Relaxed structures from a DFT study of these cases:
- C on O's site with added H near the interface of amorphous HfO2 on amorphous InGaZnO4
- C on O's site near the interface of amorphous HfO2 on amorphous InGaZnO4

They can include metastable forms and reference structures, such as a clean host or a free molecule. Learned potentials proposed many of the starting structures, and made any amorphous part.

A periodic cell (CGa20HHf40In20O159Zn20, net moment 1 μB), relaxed in HSE06:
261
Lattice="11 0 0 0 11 0 0 0 26.3517" pbc="T T T"
O 7.951 1.147 0.045
H 9.437 5.284 0.087
O 6.041 8.419 0.11
In 1.702 9.32 0.233
O 4.317 5.74 0.427
O 5.213 0.088 0.487
Ga 0.821 4.321 0.706
O 3.405 8.282 0.654
C 10.177 5.395 0.887
Zn 5.181 2.026 1.025
In 9.701 1.979 0.961
O 0.082 7.812 1.123
O 7.667 9.806 1.466
Zn 6.936 7.453 1.577
O 7.107 5.396 1.718
In 4.828 9.553 1.804
O 0.711 10.21 1.841
In 1.865 0.987 1.924
In 9.659 9.464 1.937
Zn 7.264 0.601 2.037
O 0.651 2.756 1.954
O 1.823 5.32 2.045
O 3.595 2.134 2.228
In 3.599 6.591 2.196
O 6.532 2.362 2.446
Ga 8.896 5.504 2.406
Ga 0.628 6.718 2.543
O 8.666 7.483 2.474
O 9.264 0.772 2.669
O 5.313 7.735 2.777
O 3.185 10.415 2.814
O 9.142 3.637 2.863
Zn 2.925 3.765 2.931
Zn 6.145 4.178 2.936
O 1.961 7.818 3.09
O 5.844 10.799 3.397
O 4.468 4.884 3.493
Ga 1.607 9.591 3.589
Zn 4.231 0.9 3.711
In 0.056 3.823 3.816
O 10.463 5.944 3.754
Zn 8.05 2.405 3.922
O 10.316 9.27 3.978
O 1.209 0.554 4.084
O 7.651 5.951 4.542
In 10.182 0.362 4.618
O 1.954 3.976 4.608
In 9.086 7.605 4.603
In 5.766 7.163 4.73
Ga 6.808 10.358 4.864
O 3.648 6.84 4.959
O 6.694 3.263 5.095
O 7.242 8.629 5.05
O 8.144 0.669 5.236
O 10.28 2.556 5.246
O 3.715 1.645 5.407
O 2.047 9.409 5.443
In 3.592 4.846 5.553
Ga 7.222 4.804 5.917
In 1.996 0.587 6.095
Zn 5.376 2.137 6.115
Ga 2.989 8.012 6.159
O 5.961 0.074 6.348
O 5.614 5.635 6.309
O 9.886 7.5 6.531
O 10.95 10.721 6.51
O 4.727 8.47 6.745
Zn 0.374 8.775 6.788
Ga 10.646 3.018 6.977
Ga 7.717 0.962 7.101
O 8.305 4.878 7.412
O 1.803 7.409 7.404
O 0.052 4.737 7.465
Ga 4.856 10.136 7.491
O 0.994 1.88 7.637
O 3.28 4.492 7.569
Ga 9.742 6.064 7.617
O 6.453 2.223 7.732
Zn 5.54 6.969 7.737
O 3.115 10.696 7.717
O 9.177 2.151 7.78
Zn 1.728 5.59 8.11
O 8.438 10.578 8.076
In 10.377 0.364 8.444
O 7.174 7.271 8.704
In 7.791 3.442 8.937
O 0.579 9.52 8.851
O 5.736 10.394 9.054
Zn 2.035 2.233 9.177
Ga 4.194 4.522 9.261
O 4.496 6.42 9.264
In 7.544 9.18 9.272
Ga 2.358 9.978 9.27
O 10.232 6.648 9.352
Zn 5.5 1.375 9.463
O 3.933 2.672 9.555
O 6.096 4.47 10.004
O 3.623 8.887 10.013
O 2.39 5.378 10.115
Ga 10.882 8.31 10.075
O 2.159 0.448 10.299
O 7.171 1.949 10.298
O 10.083 0.896 10.402
Ga 3.146 7.12 10.546
O 8.993 3.95 10.618
In 6.314 6.584 10.553
O 9.258 9.006 10.6
Ga 9.607 5.673 10.802
O 1.354 2.733 10.956
O 1.381 7.885 11.066
O 6.47 8.757 11.088
Ga 4.905 9.825 11.104
O 5.035 0.652 11.309
In 8.321 0.665 11.375
Zn 0.643 0.611 11.557
In 3.387 1.831 11.578
Ga 1.698 4.388 11.637
O 8.157 6.421 11.623
Zn 6.772 3.352 11.702
O 10.991 5.19 11.904
O 4.535 6.72 11.87
O 3.485 3.902 12.152
In 9.856 3.23 12.474
In 8.573 8.442 12.54
O 0.281 9.942 12.553
O 4.231 9.404 12.787
O 7.933 2.165 12.894
Ga 4.452 5.215 12.888
Ga 1.046 8.319 12.949
O 8.063 10.498 13.008
O 10.779 1.563 13.193
O 6.174 4.522 13.15
O 2.646 1.016 13.324
O 10.381 7.476 13.336
O 2.005 6.698 13.438
Zn 5.529 8.265 13.499
O 1.171 3.915 13.59
Zn 7.748 5.794 13.709
O 7.229 7.634 13.839
O 9.389 4.604 13.981
Zn 10.293 10.716 13.95
Hf 0.226 5.724 14.114
Zn 3.27 10.32 14.144
Hf 1.439 2.121 14.462
Hf 7.425 0.966 14.62
O 4.255 5.519 14.713
O 1.845 8.856 14.729
O 5.659 2.258 15.081
Hf 2.986 7.146 15.255
O 4.717 8.211 15.329
Hf 5.665 4.237 15.398
O 8.97 10.882 15.37
O 0.676 0.314 15.497
O 8.446 2.356 15.697
O 7.345 5.188 15.655
O 6.093 10.831 15.72
O 2.885 2.616 15.844
O 1.646 5.673 15.806
O 0.111 2.788 15.931
O 10.2 6.01 15.895
O 3.349 10.741 16.05
Hf 9.184 4.269 16.179
Hf 10.008 1.154 16.549
Hf 4.531 1.258 16.528
Hf 1.321 9.74 16.707
Hf 5.852 9.037 16.773
O 7.518 8.026 16.928
O 2.404 7.861 17.124
O 10.809 8.261 17.11
O 5.398 4.299 17.335
Hf 0.594 6.411 17.417
Hf 1.768 3.347 17.473
O 10.885 4.338 17.641
O 10.499 10.604 17.788
O 8.308 4.617 17.942
O 5.101 7.421 17.914
O 5.869 1.485 18.036
Hf 6.748 6.11 18.147
Hf 9.048 8.747 18.12
O 9.333 1.962 18.268
O 3.485 2.281 18.253
O 2.263 10.266 18.347
O 2.103 5.15 18.531
O 5.106 9.939 18.5
O 7.962 10.389 18.525
O 1.046 1.986 18.661
Hf 3.552 8.512 19.006
Hf 5.232 3.222 19.151
O 8.126 7.193 19.202
Hf 9.825 3.747 19.275
O 10.589 6.162 19.293
Hf 9.695 0.391 19.618
Hf 6.324 0.258 19.724
Hf 2.578 0.845 19.677
O 5.836 5.303 19.692
O 1.679 7.783 19.68
O 9.991 9.01 19.942
O 6.854 2.54 20.178
Hf 1.367 5.774 20.338
O 4.58 1.282 20.365
O 8.644 4.766 20.503
O 0.547 0.171 20.602
O 4.266 7.605 20.65
O 3.017 9.934 20.607
O 9.748 2.169 20.694
O 0.408 4.047 20.705
O 4.179 3.829 20.786
O 8.114 0.169 20.886
Hf 9.251 6.666 20.896
Hf 0.804 9.128 21.016
O 2.294 2 21.378
O 5.996 9.924 21.416
Hf 4.659 5.726 21.573
Hf 7.535 3.591 21.745
O 0.153 7.032 21.714
Hf 0.398 2.236 21.84
O 2.538 5.92 21.949
O 7.938 7.827 21.868
Hf 4.197 9.237 22.244
Hf 4.143 2.344 22.319
O 6.486 5.235 22.271
Hf 7.903 9.781 22.36
O 2.086 8.687 22.581
O 10.079 9.55 22.553
O 4.063 0.241 22.845
O 8.901 5.585 22.829
O 6.19 2.464 22.896
O 8.815 2.82 23.14
O 5.064 7.394 23.077
O 4.136 4.286 23.208
O 0.601 0.833 23.432
Hf 1.546 6.953 23.398
O 0.479 3.402 23.489
Hf 7.201 6.753 23.552
O 8.512 0.142 23.979
O 7.17 8.835 24.066
Hf 9.747 4.372 24.223
O 3.264 2.121 24.305
Hf 10.397 10.436 24.337
Hf 7.399 2.002 24.524
O 0.052 6.058 24.486
O 3.976 9.286 24.496
O 6.13 0.385 24.61
O 2.932 6.348 24.683
Hf 4.141 0.252 24.875
O 5.859 5.875 24.898
O 0.634 8.673 24.87
Hf 1.215 2.039 24.99
Hf 3.948 4.367 25.174
O 8.435 6.605 25.196
O 8.115 3.783 25.323
Hf 4.555 7.434 25.318
Hf 10.144 7.38 25.723
O 5.486 3.139 25.827
O 9.3 9.296 25.828
Hf 7.266 10.044 25.762
O 10.883 0.709 25.927
O 10.646 3.208 25.852
O 2.194 3.692 26.002
O 2.417 0.376 26.14
Zn 6.742 4.783 26.268

A periodic cell (CGa20HHf40In20O159Zn20, net moment 1 μB), relaxed in HSE06:
261
Lattice="11 0 0 0 11 0 0 0 26.3517" pbc="T T T"
O 7.941 1.082 0.041
O 6.029 8.409 0.113
In 1.667 9.313 0.241
O 4.297 5.74 0.44
O 5.207 0.083 0.497
C 10.25 5.445 0.708
O 3.392 8.287 0.662
Ga 0.823 4.274 0.751
In 9.713 1.885 0.908
H 9.401 4.776 0.865
Zn 5.151 2.012 1.009
O 0.1 7.898 1.114
O 7.677 9.777 1.488
Zn 6.929 7.467 1.571
O 7.062 5.399 1.751
In 4.805 9.548 1.801
In 1.881 0.993 1.928
In 9.678 9.434 1.885
O 0.704 10.255 1.864
Zn 7.235 0.577 2.014
O 0.627 2.732 1.984
O 1.837 5.309 2.074
In 3.58 6.6 2.203
O 3.599 2.141 2.253
O 6.52 2.35 2.418
Ga 0.607 6.719 2.467
O 8.662 7.456 2.475
O 9.208 0.882 2.699
Ga 8.67 5.549 2.774
O 5.307 7.736 2.788
O 3.188 10.414 2.836
O 9.115 3.745 2.942
Zn 6.047 4.126 2.882
Zn 2.905 3.762 2.955
O 1.93 7.816 3.089
O 5.843 10.794 3.402
O 4.446 4.89 3.514
Ga 1.604 9.594 3.591
Zn 4.233 0.894 3.728
O 10.454 5.974 3.709
In 0.052 3.848 3.816
Zn 8.04 2.391 3.865
O 10.282 9.324 3.953
O 1.219 0.561 4.102
O 7.743 5.951 4.52
In 10.188 0.404 4.613
O 1.939 3.973 4.636
In 9.118 7.703 4.635
In 5.729 7.214 4.748
Ga 6.817 10.373 4.867
O 3.623 6.844 4.971
O 6.697 3.268 5.072
O 7.242 8.634 5.059
O 8.152 0.667 5.25
O 10.297 2.569 5.251
O 3.72 1.655 5.417
O 2.026 9.403 5.452
In 3.586 4.85 5.554
Ga 7.247 4.796 5.892
In 1.995 0.598 6.102
Zn 5.386 2.145 6.114
Ga 2.979 8.018 6.176
O 5.961 0.082 6.348
O 5.665 5.682 6.262
O 9.908 7.52 6.544
O 10.945 10.738 6.515
O 4.736 8.473 6.727
Zn 0.391 8.801 6.82
Ga 10.662 3.03 6.979
Ga 7.728 0.974 7.104
O 8.317 4.889 7.394
O 1.814 7.422 7.441
O 0.067 4.75 7.467
Ga 4.86 10.14 7.487
O 1.006 1.891 7.645
O 3.311 4.512 7.568
Ga 9.754 6.073 7.621
O 6.465 2.238 7.725
Zn 5.557 6.973 7.737
O 3.115 10.686 7.712
O 9.189 2.167 7.783
Zn 1.744 5.594 8.123
O 8.443 10.591 8.086
In 10.381 0.38 8.452
O 7.187 7.28 8.704
In 7.8 3.454 8.936
O 0.583 9.534 8.86
O 5.739 10.402 9.049
Zn 2.044 2.237 9.187
Ga 4.21 4.529 9.269
O 4.508 6.431 9.258
In 7.549 9.191 9.277
Ga 2.365 9.983 9.277
O 10.237 6.657 9.355
Zn 5.506 1.38 9.464
O 3.942 2.679 9.556
O 6.107 4.481 9.997
O 3.631 8.894 10.018
O 2.404 5.38 10.115
Ga 10.887 8.319 10.082
O 2.167 0.453 10.303
O 7.177 1.957 10.295
O 10.089 0.907 10.41
Ga 3.153 7.126 10.545
O 9.002 3.958 10.614
In 6.321 6.595 10.557
O 9.263 9.014 10.604
Ga 9.614 5.681 10.806
O 1.361 2.738 10.96
O 1.389 7.889 11.067
O 6.473 8.763 11.086
Ga 4.91 9.83 11.115
O 5.042 0.657 11.31
In 8.324 0.672 11.379
Zn 0.651 0.616 11.562
In 3.396 1.836 11.586
Ga 1.706 4.393 11.642
O 8.163 6.428 11.623
Zn 6.778 3.355 11.704
O 0.001 5.196 11.903
O 4.538 6.724 11.865
O 3.492 3.908 12.153
In 9.863 3.232 12.472
In 8.582 8.449 12.546
O 0.282 9.942 12.552
O 4.24 9.411 12.797
O 7.939 2.17 12.894
Ga 4.456 5.223 12.89
Ga 1.052 8.322 12.954
O 8.053 10.501 13.007
O 6.175 4.526 13.143
O 10.786 1.565 13.194
O 2.649 1.017 13.327
O 10.387 7.479 13.336
O 2.01 6.699 13.44
Zn 5.539 8.281 13.518
O 1.176 3.917 13.591
Zn 7.748 5.795 13.706
O 7.235 7.637 13.839
O 9.394 4.608 13.975
Zn 10.307 10.721 13.957
Hf 0.23 5.726 14.117
Zn 3.274 10.323 14.156
Hf 1.443 2.124 14.468
Hf 7.425 0.965 14.622
O 4.259 5.524 14.713
O 1.847 8.859 14.73
O 5.659 2.257 15.082
Hf 2.987 7.148 15.261
O 4.715 8.218 15.337
Hf 5.662 4.235 15.402
O 8.975 10.884 15.365
O 0.677 0.315 15.499
O 7.343 5.184 15.641
O 8.447 2.355 15.698
O 6.097 10.832 15.726
O 2.888 2.622 15.847
O 1.646 5.675 15.81
O 0.112 2.787 15.931
O 10.2 6.012 15.894
O 3.351 10.745 16.059
Hf 9.181 4.272 16.174
Hf 4.531 1.262 16.537
Hf 10.007 1.156 16.553
Hf 1.311 9.738 16.713
Hf 5.849 9.041 16.787
O 7.51 8.02 16.931
O 2.399 7.863 17.127
O 10.803 8.259 17.113
O 5.398 4.291 17.337
Hf 0.59 6.41 17.423
Hf 1.765 3.349 17.479
O 10.878 4.335 17.641
O 10.491 10.603 17.785
O 8.299 4.616 17.929
O 5.094 7.421 17.917
O 5.865 1.483 18.048
Hf 9.039 8.744 18.122
Hf 6.738 6.108 18.157
O 9.322 1.953 18.274
O 3.479 2.278 18.26
O 2.251 10.267 18.351
O 2.093 5.149 18.537
O 5.097 9.937 18.51
O 7.947 10.383 18.526
O 1.035 1.989 18.662
Hf 3.54 8.51 19.01
Hf 5.229 3.219 19.165
O 8.117 7.19 19.209
Hf 9.816 3.733 19.271
O 10.575 6.159 19.291
Hf 9.683 0.381 19.626
Hf 6.315 0.255 19.736
Hf 2.563 0.845 19.685
O 5.812 5.303 19.692
O 1.664 7.777 19.675
O 9.98 9.029 19.933
O 6.841 2.536 20.201
Hf 1.352 5.769 20.348
O 4.567 1.277 20.373
O 8.608 4.749 20.469
O 0.537 0.168 20.601
O 3.01 9.93 20.604
O 9.727 2.165 20.708
O 0.386 4.044 20.709
O 4.25 7.599 20.652
O 4.155 3.822 20.789
O 8.105 0.152 20.895
Hf 9.238 6.628 20.895
Hf 0.788 9.124 21.011
O 2.274 1.995 21.389
O 5.989 9.906 21.424
Hf 4.631 5.715 21.575
O 0.135 7.024 21.709
Hf 7.552 3.586 21.772
Hf 0.376 2.236 21.86
O 7.936 7.794 21.874
O 2.521 5.923 21.957
Hf 4.181 9.224 22.244
Hf 4.131 2.336 22.324
O 6.453 5.209 22.269
Hf 7.894 9.753 22.361
O 10.074 9.523 22.54
O 2.07 8.69 22.573
O 4.052 0.228 22.845
O 8.861 5.497 22.8
O 6.181 2.454 22.907
O 5.045 7.373 23.079
O 8.802 2.794 23.183
O 4.112 4.273 23.218
O 0.579 0.804 23.433
Hf 1.523 6.963 23.411
O 0.456 3.387 23.51
Hf 7.175 6.715 23.538
O 8.505 0.088 23.987
O 7.168 8.789 24.07
O 3.245 2.099 24.301
Hf 9.701 4.374 24.294
Hf 10.4 10.37 24.335
O 0.02 6.04 24.435
Hf 7.385 1.966 24.524
O 3.964 9.269 24.494
O 6.12 0.344 24.606
O 2.908 6.341 24.695
Hf 4.131 0.233 24.872
O 5.832 5.855 24.907
O 0.634 8.633 24.874
Hf 1.205 2.018 24.979
Hf 3.932 4.356 25.186
O 8.417 6.472 25.157
Hf 4.534 7.42 25.321
O 8.092 3.712 25.385
Hf 10.106 7.266 25.746
O 5.459 3.131 25.832
O 9.281 9.251 25.848
Hf 7.275 10.009 25.755
O 10.888 0.651 25.921
O 10.633 3.16 25.86
O 2.189 3.65 26.031
O 2.42 0.364 26.154
Zn 6.765 4.796 26.271

A periodic cell (CGa20HHf40In20O159Zn20, charge -1), relaxed in HSE06:
261
Lattice="11 0 0 0 11 0 0 0 26.3517" pbc="T T T"
O 7.995 1.089 0.006
O 6.052 8.438 0.121
H 9.444 4.643 0.285
In 1.665 9.345 0.261
O 4.279 5.794 0.421
O 5.224 0.133 0.51
Ga 0.75 4.298 0.734
C 10.146 5.39 0.672
O 3.411 8.339 0.654
In 9.782 1.792 0.911
Zn 5.141 2.063 1.062
O 0.136 7.881 1.125
O 7.711 9.838 1.479
Zn 6.9 7.429 1.585
O 7.114 5.415 1.657
In 4.827 9.585 1.808
In 9.677 9.372 1.918
O 0.707 10.262 1.897
Zn 7.245 0.631 2.013
In 1.885 1.018 1.961
O 0.6 2.733 1.972
O 1.824 5.336 2.04
Ga 8.965 5.546 2.238
In 3.602 6.624 2.2
O 3.586 2.172 2.289
O 6.539 2.407 2.425
Ga 0.664 6.761 2.52
O 8.644 7.474 2.46
O 9.201 0.928 2.733
O 5.306 7.768 2.794
O 3.206 10.45 2.848
Zn 2.919 3.825 2.938
Zn 6.179 4.234 2.914
O 9.098 3.839 3.041
O 1.999 7.855 3.097
O 5.856 10.84 3.402
O 4.489 4.917 3.497
Ga 1.634 9.621 3.604
Zn 4.245 0.931 3.748
O 10.505 6.045 3.742
In 0.028 3.898 3.841
Zn 8.057 2.438 3.876
O 10.253 9.297 3.981
O 1.218 0.558 4.119
In 10.178 0.382 4.615
O 1.944 4.017 4.617
O 7.573 6.015 4.612
In 9.067 7.591 4.593
In 5.747 7.186 4.759
Ga 6.823 10.382 4.864
O 3.643 6.843 4.992
O 6.702 3.251 5.116
O 7.23 8.653 5.061
O 8.155 0.672 5.27
O 10.339 2.554 5.261
O 3.707 1.673 5.442
O 2.031 9.409 5.465
In 3.596 4.841 5.572
Ga 7.194 4.805 5.928
In 1.984 0.606 6.116
Zn 5.387 2.147 6.122
Ga 2.976 8.015 6.184
O 5.953 0.086 6.352
O 5.572 5.596 6.36
O 9.873 7.511 6.535
O 10.941 10.733 6.525
O 4.718 8.474 6.767
Zn 0.355 8.788 6.778
Ga 10.652 3.027 6.986
Ga 7.723 0.976 7.107
O 8.292 4.89 7.422
O 1.789 7.425 7.436
O 0.039 4.749 7.483
Ga 4.854 10.148 7.492
O 3.247 4.488 7.595
Ga 9.727 6.077 7.619
O 0.991 1.887 7.667
Zn 5.535 6.966 7.745
O 3.113 10.706 7.727
O 6.452 2.224 7.753
O 9.18 2.167 7.792
Zn 1.712 5.602 8.123
O 8.432 10.602 8.113
In 10.377 0.38 8.455
O 7.17 7.278 8.71
In 7.791 3.454 8.94
O 0.577 9.54 8.867
O 5.726 10.397 9.065
Zn 2.046 2.249 9.188
Ga 4.188 4.532 9.264
O 4.49 6.43 9.276
In 7.539 9.186 9.276
Ga 2.357 9.988 9.277
O 10.226 6.662 9.358
Zn 5.507 1.383 9.466
O 3.94 2.681 9.571
O 6.095 4.482 10.008
O 3.618 8.895 10.024
O 2.389 5.388 10.134
Ga 10.88 8.322 10.078
O 2.172 0.457 10.312
O 7.175 1.963 10.307
O 10.086 0.916 10.416
O 8.993 3.962 10.623
In 6.313 6.59 10.559
Ga 3.144 7.129 10.556
O 9.256 9.018 10.607
Ga 9.61 5.683 10.806
O 1.358 2.742 10.966
O 1.378 7.893 11.07
O 6.468 8.76 11.093
Ga 4.908 9.835 11.104
O 5.049 0.661 11.319
In 8.32 0.67 11.376
Zn 0.652 0.629 11.56
In 3.4 1.838 11.585
Ga 1.704 4.396 11.649
O 8.159 6.43 11.627
Zn 6.776 3.359 11.705
O 10.995 5.2 11.907
O 4.536 6.731 11.881
O 3.491 3.906 12.164
In 9.861 3.234 12.47
In 8.576 8.453 12.546
O 0.284 9.953 12.549
O 4.236 9.417 12.789
O 7.942 2.172 12.896
Ga 4.457 5.223 12.894
Ga 1.052 8.332 12.951
O 8.046 10.504 13.006
O 6.176 4.527 13.146
O 10.793 1.577 13.199
O 2.657 1.025 13.33
O 10.386 7.491 13.338
O 2.011 6.709 13.436
Zn 5.533 8.275 13.498
O 1.183 3.929 13.594
Zn 7.748 5.8 13.703
O 7.232 7.643 13.842
O 9.398 4.614 13.973
Zn 10.318 10.728 13.957
Hf 0.232 5.737 14.114
Zn 3.283 10.332 14.154
Hf 1.454 2.136 14.467
Hf 7.431 0.97 14.619
O 4.262 5.53 14.717
O 1.852 8.87 14.723
O 5.665 2.263 15.087
Hf 2.992 7.161 15.255
O 4.721 8.227 15.328
Hf 5.667 4.242 15.405
O 8.982 10.888 15.359
O 0.691 0.325 15.492
O 7.35 5.188 15.632
O 8.456 2.36 15.69
O 6.105 10.839 15.725
O 2.901 2.631 15.848
O 1.653 5.686 15.803
O 0.12 2.795 15.927
O 10.207 6.021 15.891
O 3.36 10.755 16.056
Hf 9.192 4.277 16.167
Hf 10.017 1.163 16.542
Hf 4.544 1.268 16.547
Hf 1.327 9.753 16.714
Hf 5.862 9.044 16.778
O 7.524 8.025 16.923
O 2.411 7.877 17.119
O 10.816 8.269 17.104
O 5.412 4.3 17.34
Hf 0.602 6.421 17.419
Hf 1.782 3.359 17.48
O 10.894 4.346 17.633
O 10.514 10.615 17.771
O 8.31 4.621 17.913
O 5.11 7.431 17.911
O 5.888 1.498 18.049
Hf 9.052 8.751 18.115
Hf 6.753 6.115 18.156
O 9.332 1.956 18.258
O 3.496 2.287 18.261
O 2.266 10.285 18.35
O 2.109 5.161 18.529
O 5.117 9.953 18.496
O 7.964 10.392 18.514
O 1.048 2.007 18.665
Hf 3.56 8.528 19.012
Hf 5.253 3.231 19.178
O 8.137 7.198 19.204
Hf 9.837 3.726 19.259
O 10.593 6.178 19.277
Hf 9.712 0.383 19.617
Hf 6.34 0.271 19.735
Hf 2.582 0.86 19.698
O 5.824 5.319 19.688
O 1.683 7.791 19.666
O 9.995 9.06 19.915
O 6.867 2.56 20.209
Hf 1.37 5.782 20.343
O 4.592 1.294 20.373
O 8.613 4.746 20.428
O 0.567 0.171 20.59
O 4.269 7.612 20.641
O 3.048 9.951 20.597
O 9.767 2.164 20.681
O 0.392 4.065 20.704
O 4.171 3.836 20.792
O 8.133 0.157 20.889
Hf 9.258 6.606 20.889
Hf 0.797 9.135 21.004
O 2.29 2.006 21.403
O 6.017 9.911 21.411
Hf 4.643 5.734 21.579
O 0.152 7.03 21.688
Hf 7.595 3.616 21.791
Hf 0.386 2.257 21.88
O 2.539 5.94 21.947
O 7.968 7.782 21.863
Hf 4.205 9.251 22.25
Hf 4.158 2.357 22.337
O 6.463 5.221 22.265
Hf 7.921 9.737 22.343
O 10.117 9.501 22.517
O 2.088 8.717 22.559
O 8.875 5.441 22.762
O 4.096 0.254 22.851
O 6.231 2.46 22.908
O 8.902 2.762 23.13
O 5.05 7.394 23.064
O 4.127 4.286 23.225
O 0.581 0.803 23.431
Hf 1.54 6.989 23.403
O 0.519 3.409 23.506
Hf 7.19 6.718 23.537
O 8.557 0.064 23.958
O 7.179 8.798 24.049
O 3.268 2.111 24.304
Hf 9.747 4.371 24.299
Hf 10.441 10.322 24.329
O 0.04 6.047 24.382
Hf 7.495 1.911 24.461
O 3.994 9.303 24.485
O 6.167 0.349 24.608
O 2.919 6.373 24.68
Hf 4.176 0.261 24.892
O 5.85 5.907 24.907
O 0.678 8.615 24.876
Hf 1.232 1.98 24.988
O 8.461 6.493 25.091
Hf 3.873 4.389 25.196
O 8.039 3.72 25.258
Hf 4.551 7.452 25.326
O 10.611 3.021 25.787
Hf 10.145 7.224 25.752
O 9.3 9.217 25.827
Hf 7.318 10.004 25.762
O 10.954 0.538 25.932
O 5.363 3.211 25.91
O 2.138 3.67 26.025
O 2.459 0.394 26.168
Zn 6.715 4.742 26.234
